First-principles data

With ωB97M-V//ωB97X-D3(BJ), we obtain for gaseous La(NMe2)3 (name: tris(dimethylamido)lanthanum) a La 6s share of the extra electron's orbital in the relaxed anion of 43 %, a La 5d share of the extra electron's orbital in the relaxed anion of 18 %, a share of the extra electron's orbital in the relaxed anion that lies outside the free atoms' occupied shells of 34 % and a root-mean-square radius of the extra electron's orbital in the relaxed anion of 3.4 Å. With HSE06 hybrid DFT, we obtain for the carbon–carbon complex (C_N–C_N) in wurtzite AlN (P63mc) (charge +1, spin 1/2, about Cs symmetry, nucleus: Al with 3 N at 1.86 to 1.91 Å and 1 C at 2.16 Å, 2.16 Å from the atom with the most spin, mean of 2 alike) (remark: this charge is never the stable one; the isotropic part lacks core polarization) a principal ²⁷Al hyperfine value (smallest in size) of 61.9 MHz, a principal ²⁷Al hyperfine value (middle in size) of 62.5 MHz and a principal ²⁷Al hyperfine value (largest in size) of 89.8 MHz. With ωB97X-D3(BJ), we obtain for the protonolysis reaction SiH2ClF(g) + HF(g) → SiH2F2(g) + HCl(g) a reaction entropy at 298 K and 1 bar of -4.7 J/(mol K) and a zero-point contribution to the reaction enthalpy of -3.6 kJ/mol. Calculations on the dissociation of adsorbed MoO2Cl2 into adsorbed MoO2Cl and Cl on Al-precovered Mo(321) (5.4 Al atoms per nm²) (simulation cell of 1.11 nm² in the surface plane) with harmonic transition-state theory on RPBE//rev-vdW-DF2 (remark: may be too fast, as any rise to the separated fragments isn't counted) yield a log10 of the reaction probability per collision from the gas (300 °C) of 0.0. Calculations on aqueous Y-O scission with HCl as the etching species (YCl2(H2O)-OY(OH)2(H2O) cluster for Y2O3) (explicit solvation by 3 further H2O, 1 mol/L etchant with its constituents already together, a pathway other than the lowest identified, initiated by coordination of the new group to the metal) with LC-ωPBE-D3(BJ)/SMD//B3LYP-D4 (remark: this method missed its lab check; the metal has fewer neighbors than in many solids, so may react far more easily than its film; the metal may hold too few waters; ωB97M-V's barriers on metals are below measured ones; forms with a further bridge, which can be much lower, were left out) yield a Gibbs energy barrier at 25 °C (largest rise from the reactants or any minimum reached first) of 54.0 kJ/mol. With PBE0-D3(BJ)//ωB97X-D3(BJ), we obtain for the reaction Cu(acac) + CH3CH2I → Cu(C2H5)(acac)I in the gas phase (acac: acetylacetonate) (remark: the same calculation in ωB97M-V missed its lab check on activation energies; backside and radical paths weren't searched) an activation enthalpy at 298 K (from separated reactants, singlet path) of -40.3 kJ/mol. With DFT (PBEsol), we obtain for the band of the Si-O stretch of OH bonded to Si (mixed with the bend of OH bonded to Si; the lower in wavenumber of 2 such; one mode per cell) at the reacting site after the step O-H* + Ru(EtCp)(dmpd) → O-Ru(dmpd)* + EtCpH (dmpd = 2,4-dimethylpentadienyl) on α-cristobalite SiO2(101) surface with 4.9 single silanol groups per nm² (lateral cell size 1.6 nm²) (remark: such values missed their lab check in r2SCAN+rVV10; the product may have lower forms) a harmonic wavenumber of 892 cm-1. Calculations on monoclinic (P21/c) HfO2 with Gd on 6.25% of the cation sites and F on 3.12% of the anion sites (stress-free, one quasi-random Hf30Gd2O62F2 cell) with r2SCAN meta-GGA (remark: not checked against measurements) yield an energy relative to the polar Pca21 phase of -50.2 meV per formula unit. With TASK, we obtain for a Ge dangling bond (backed by three Ge) near the interface of SiO2 on Ge(001) (0.7 Å into the Ge from interface 1) (remark: one site in one model; the same calculation in HSE06 failed its lab check on Si and SiC) an effective correlation energy U (charge 0) of 0.48 eV. With r²SCAN-D4//ωB97X-D3(BJ), we obtain for the gas-phase dissociative ionization e⁻ + PdMe2(PMe3) → PdMe(PMe3)⁺ + CH3 + 2 e⁻ (remark: not checked against measurements) a thermochemical threshold energy at 0 K of 7.68 eV. Calculations on one H2 molecule in glassy ZnSnO3 (deepest energy well in a single cell, centered 2.32 Å from the closest atom of the undisturbed matrix, with a closest contact of 2.23 Å between H and O) with rev-vdW-DF2 on r²SCAN+rVV10 geometries (remark: not checked against measurements; a learned potential made the glass; for the intact gas, which may also react with the glass) yield a solution energy (from the free gas, negative if bound) of 0.37 eV. Calculations on the reaction Ru(dmbd)(CO)3* → Ru(CO)3* + dmbd* on Al-terminated RuAl(100) precovered with 14.9 Al per nm² (1.61 nm² cell, dmbd: 2,3-dimethylbutadiene) with harmonic transition-state theory on RPBE//rev-vdW-DF2 (remark: the surface itself rearranges; an adsorbed state may be short-lived; the barrier may be far too high, as the path may not begin at the reactant's lowest pose; the layer is metastable; only an estimate, as no saddle converged; may be too fast, as any rise to the separated fragments isn't counted; further bonds break past the saddle; the reactant is unbound in this method, so this means little) yield a log10 of the forward rate constant in s⁻¹ (200 °C) of 10.5, a log10 of the forward rate constant in s⁻¹ (300 °C) of 11.2 and a log10 of the forward rate constant in s⁻¹ (400 °C) of 11.7.